{"formula": "cation-ordered rock-salt Li3NbO4", "xc": "r²SCAN", "principal component of the electric field gradient at the lithium site [×10²¹ V/m²]": 0.04, "asymmetry parameter η of the Li EFG tensor": 0.87, "Li quadrupolar coupling magnitude [MHz]": 0.039, "highest Li NQR frequency [MHz]": 0.022, "principal component of the electric field gradient at the niobium site [×10²¹ V/m²]": 2.10, "asymmetry parameter η of the Nb EFG tensor": 0.00}
{"formula": "Eu5 O7 S6 V3", "sg": "#59", "xc": "r²SCAN", "abs. cross section per particle volume (small sphere in water, 400–700 nm) [μm²/μm³]": 6.5, "abs. cross section per particle volume (small sphere in water, 700–1350 nm) [μm²/μm³]": 2.4}
{"formula": "Bi2 Fe1 O6 Ti1", "sg": "#1", "xc": "r²SCAN+U", "bulk elastic modulus [GPa]": 90}
{"formula": "B4 Co3 Cr3", "sg": "#38", "xc": "r²SCAN", "spontaneous magnetization [T]": 0.36, "spin polarization of the density of states at the Fermi level [%]": 5}
{"formula": "Ag3 I8 Th1", "sg": "#166", "xc": "r²SCAN+rVV10", "net magnetization [μ_B/atom]": 0.08}
{"formula": "Ag1 Ce1 Se3 Sr1", "sg": "#63", "xc": "r²SCAN+rVV10", "computed band gap Eg [eV]": 0.97}
{"formula": "Al1 Ga2 Zn8", "sg": "#12", "xc": "r²SCAN", "Fermi-level density of states [per eV per atom]": 0.24}
{"formula": "Na2 P2 Th1", "sg": "#164", "xc": "r²SCAN", "mh (∥ ab) [m_0]": 1.1, "hole eff. mass (c direction) [m_0]": 1.5}
{"formula": "S3 Ti2", "sg": "#9", "xc": "r²SCAN", "B [GPa]": 81.0}
{"formula": "Cm(HF)(BF4)2F", "sg": "#11", "xc": "HSE", "computed band gap Eg [eV]": 7.92}
{"formula": "Al1 Ga2 Mg2", "sg": "#127", "xc": "r²SCAN", "interband imaginary permittivity ε″ at 0.5 eV": 45, "interband imaginary permittivity ε″ at 0.75 eV": 58, "interband imaginary permittivity ε″ at 1 eV": 30, "interband imaginary permittivity ε″ at 1.25 eV": 22, "interband imaginary permittivity ε″ at 1.5 eV": 28, "interband imaginary permittivity ε″ at 2 eV": 30}
{"formula": "Mo2CoRh", "sg": "Pmmm", "xc": "r²SCAN", "R at λ = 450 nm [%]": 66, "R at λ = 550 nm [%]": 66, "R at λ = 633 nm [%]": 66, "R at λ = 650 nm [%]": 67}